According to G0W0@r2SCAN, Li<sub>2</sub>NiO<sub>3</sub> (C2/m, monoclinic) has a least direct gap by G0W0 from r2SCAN of 2.63 eV and an excess of the least direct gap over the band gap by G0W0 from r2SCAN of 0.17 eV.
At the DFT (r2SCAN) level, Fe2TlAs2 (Cmcm) shows a formation energy of -0.09 eV/atom.
According to DFT (r2SCAN), Al<sub>19</sub>Cu<sub>11</sub>Mg<sub>3</sub>Te<sub>37</sub> (P1, triclinic) has a computed least direct gap of 1.47 eV.
According to r2SCAN, Pd(100)|NiO|NiO|NiO at −1% strain has a work function of 3.93 eV, an ordering energy of 127 meV, a film's stress of -22.5 N/m and a work of separation of 1.50 J/m².